{"compound": "MnPt7Si2", "space_group": "No. 139", "system": "(100) surface, t_film = 5.9 Å", "method": "DFT-LDA", "remark": "not the ground state", "net magnetization [μ_B/atom]": 0.4}
{"compound": "Co3CuAl2", "space_group": "P4mm", "system": "(110) surface, 3.9 Å film", "method": "HISS", "net magnetization [μ_B/atom]": 0.8}
{"compound": "CoPt3CuNi3", "space_group": "C2", "method": "r²SCAN", "net magnetization [μ_B/atom]": 0.7}
{"compound": "ReAu5", "space_group": "No. 38", "method": "HSE", "net magnetization [μ_B/atom]": 0.5}
{"compound": "Fe7Co2", "space_group": "No. 164", "system": "(10-10) surface, t_film = 3.4 Å", "method": "r²SCAN", "net magnetization [μ_B/atom]": 2.7}
{"compound": "Mn3Al2B2", "space_group": "No. 65", "system": "(100) surface, t_film = 5.7 Å", "method": "GGA-PBEsol", "remark": "doubtful: the cells may differ in a second way, such as a distortion that only some of them made, so their differences needn't come from the stated change", "net magnetization [μ_B/atom]": 0.7}
{"compound": "UBi2", "space_group": "No. 129", "method": "DFT-LDA", "remark": "not the ground state", "net magnetization [μ_B/atom]": 0.6}
{"compound": "FePdTe4", "space_group": "No. 10", "method": "HSEsol", "net magnetization [μ_B/atom]": 0.2}
{"compound": "Ba2UCuO6", "space_group": "No. 87", "system": "(100) surface, t_film = 11.4 Å", "method": "r²SCAN", "net magnetization [μ_B/atom]": 0.1}
{"compound": "PrCo2Si2", "space_group": "I4/mmm", "system": "(100) surface, 3.9 Å film", "method": "MS-PBEl", "net magnetization [μ_B/atom]": 0.0}
{"compound": "CoPtNi2Al2", "space_group": "No. 99", "method": "HSE12s", "net magnetization [μ_B/atom]": 0.4}
{"compound": "CrSbS3", "space_group": "No. 62", "system": "(001) surface, t_film = 12.5 Å", "method": "r2SCAN+rVV10", "net magnetization [μ_B/atom]": 0.6}